DFT-r2SCAN gives HfTiTaNbN4 [P2/m] (1 + 1 superlattice) a theoretical density of 10.85 g/cm3, a mean nearest-neighbour (NN) spacing of 2.188 Å, a unit cell dimension a of 5.360 Å, a unit cell dimension b of 3.103 Å, a cell length c of 5.428 Å and a β angle of the conventional unit cell of 109.4 degrees. DFT-PBEsol predicts that CoCu2Ni2Rh [P3m1, no. 156] (2 + 2 superlattice) has a theoretical density of 9.874 g/cm3, a mean nearest-neighbour (NN) spacing of 2.474 Å, a unit cell dimension a of 2.535 Å, a cell length c of 24.56 Å, an average nearest-neighbor distance around Co (CN = 12) of 2.499 Å and an average nearest-neighbor distance around Rh (CN = 12) of 2.562 Å. DFT-PBE predicts that CoFeMn [I4mm, no. 107] (remark: doubtful: the cells may be in different spin or electronic states, so their differences needn't come from the stated change) has a theoretical density of 8.652 g/cm3, a mean nearest-neighbour (NN) spacing of 2.465 Å, a unit cell dimension a of 2.469 Å and a cell length c of 10.69 Å. DFT-r2SCAN predicts that BiLa4O4Sb [P4/nmm, no. 129] (2 + 2 superlattice) has a theoretical density of 6.762 g/cm3, a mean nearest-neighbour (NN) spacing of 2.628 Å, a unit cell dimension a of 4.062 Å, a cell length c of 28.29 Å, an average nearest-neighbor distance around Bi (CN = 20) of 3.951 Å and an average nearest-neighbor distance around Sb (CN = 20) of 3.889 Å. DFT-PBE predicts that BaO6RuSrTi [P4/mmm, no. 123] (2 + 2 superlattice) has a theoretical density of 6.140 g/cm3, a mean nearest-neighbour (NN) spacing of 2.146 Å, a unit cell dimension a of 3.983 Å, a cell length c of 16.02 Å, an average nearest-neighbor distance around Sr (CN = 12) of 2.794 Å and an average nearest-neighbor distance around Ba (CN = 12) of 2.850 Å. DFT-PBEsol predicts that In3GaAs2P2 [Pm] (2 + 2 superlattice) has a theoretical density of 5.121 g/cm3, a mean nearest-neighbour (NN) spacing of 2.500 Å, a unit cell dimension a of 7.192 Å, a unit cell dimension b of 4.155 Å, a cell length c of 13.80 Å and a β angle of the conventional unit cell of 100.1 degrees. DFT-PBEsol gives Ge2PdPt3Si2 [P1, no. 1] (2 + 2 superlattice) a theoretical density of 11.99 g/cm3, a mean nearest-neighbour (NN) spacing of 2.445 Å, a unit cell dimension a of 5.638 Å, a unit cell dimension b of 6.038 Å, a cell length c of 7.265 Å and an average nearest-neighbor distance around Si (CN = 8) of 2.605 Å. DFT-PBE gives C15 Co2Hf [Fd-3m, no. 227] a theoretical density of 12.08 g/cm3, a mean nearest-neighbour (NN) spacing of 2.573 Å, a unit cell dimension a of 6.882 Å and an average nearest-neighbor distance around Co (CN = 6) of 2.433 Å. Experiment gives Co2Hf (Fd-3m) a = 6.918 Å (C15 Cu2Mg type).